We ran r²SCAN+rVV10 on amorphous 94SiO<sub>2</sub>·6CaO (remark: a learned potential made the glass) and found that its electronic dielectric constant is 2.23 and its static dielectric constant is 4.43. We ran r²SCAN+rVV10 on amorphous Al77Ti23 oxide (remark: a learned potential made the glass) and found that its harmonic heat capacity (100 K) is 0.222 J/(g K), its harmonic heat capacity (150 K) is 0.391 J/(g K), its harmonic heat capacity (200 K) is 0.538 J/(g K), its harmonic heat capacity (250 K) is 0.657 J/(g K), its harmonic heat capacity (300 K) is 0.750 J/(g K) and its harmonic heat capacity (400 K) is 0.877 J/(g K).